Simulation summary

Calculations on amorphous Si62Al20B12P6 oxide with r²SCAN+rVV10 (remark: a learned potential made the glass; this method failed its lab check; its conductivities tend to be low) yield a Allen-Feldman thermal conductivity at 300 K of 0.876 W/(m K) and a thermal diffusivity at 300 K of 0.505 mm²/s.